First-principles data

Task: estimate the MEAM (force field) result for Fe2CoMn3 (space group P2/m) (biaxially strained by -0.5% in the (010) plane).
Answer: total energy per atom referenced to zero strain 0.469 meV/atom and half-trace of the in-plane stress tensor (compression negative) -1.301 GPa

Q: What does PET-OMAD-S (machine-learned potential) give for AgZnIn2 (space group R-3m) (biaxially strained by +1.2% in the (0001) plane)?
A: The total energy per atom referenced to zero strain is 1.280 meV/atom and the half-trace of the in-plane stress tensor (compression negative) is 0.842 GPa.